Simulation summary

| crystal | symmetry | system | functional | remark | result |
|---|---|---|---|---|---|
| Pd6PH2 | P222_1 | - | isotropic Eliashberg theory in r2SCAN | - | superconducting temperature by isotropic Eliashberg theory 0.0 K |
| HgTaO3 (mercury tantalum oxide) | P-4n2 | - | DFT (r2SCAN) | - | lattice thermal conductivity along a at 300 K by the Boltzmann equation in r2SCAN 1.91 W/(m K); lattice thermal conductivity along b at 300 K by the Boltzmann equation in r2SCAN 1.91 W/(m K); lattice thermal conductivity along c at 300 K by the Boltzmann equation in r2SCAN 2.11 W/(m K); free path beyond which half of the heat is carried at 300 K by the Boltzmann equation in r2SCAN 7.3 nm; mean lattice thermal conductivity with one isotope of each element at 300 K by the Boltzmann equation in r2SCAN 2.00 W/(m K); share of the heat-carrying phonons' scattering that is by four-phonon collisions at 300 K by the Boltzmann equation in r2SCAN 9.1 % |
| intermetallic PdBe2 | Pnma | - | DFT (r2SCAN) | - | volume 10 Å³ per atom |
| NaCa2Zn4N4F | P2_1/m | - | DFT (r2SCAN) | - | formation energy -0.9 eV per atom |
| Ba11InSb3As6 | Iba2 | - | DFT (r2SCAN) | - | formation energy -1.3 eV per atom |
| LiCu2VO4 (lithium copper vanadium oxide) | Pmn2_1 | - | hybrid DFT (HSE06) | - | calculated band gap 2.7 eV |
| NbCuGa2 | P4/mmm | - | DFT (r2SCAN) | - | formation energy -0.3 eV per atom |
| VWO5 (vanadium tungsten oxide) | P4/nmm | - | r2SCAN+U | - | volume 13 Å³ per atom |
| intermetallic Ni2OsIr2 | C2/m | (21-1) facet, without spin polarization | DFT (r2SCAN) | - | surface energy 2.5 J/m² |
| Cs4Hg3ZnIn2Al2Te12 | C2/c | temperature: 300 | DFT (r2SCAN) | - | share of the heat-carrying phonons' scattering that is by four-phonon collisions at 300 K by the Boltzmann equation in r2SCAN 26.1 %; free path beyond which half of the heat is carried at 300 K by the Boltzmann equation in r2SCAN 16.4 nm |
| NaInGeSiAs4 | I-4 | - | r2SCAN+rVV10 | - | shear modulus 18 GPa; Young's modulus 48 GPa |
| BaTi2SnO6 (barium titanium tin oxide) | R3m | - | r2SCANh | without LO-TO splitting | highest zone-center phonon frequency 816 cm⁻¹ |
| intermetallic LiMnAu | P4/nmm | - | DFT (r2SCAN) | - | resistivity times mean free path 15.2 10⁻¹⁶ Ω m²; resistivity times mean free path, along the best axis 10.9 10⁻¹⁶ Ω m²; resistivity times mean free path, along the worst axis 67.9 10⁻¹⁶ Ω m²; spin polarisation of the current, negative for the minority spin 0.00 % |
| LiTlFe4O8 | F-43m | - | r2SCAN+U | - | formation energy -1.6 eV per atom |
| intermetallic TiPdSn | P-4m2 | (100) facet | DFT (PBEsol) | - | work function 4.3 eV |
| Te8Se | C2 | temperature: 300 | r2SCAN+rVV10 | - | lattice thermal conductivity along c at 300 K by the Boltzmann equation in r2SCAN 1.15 W/(m K) |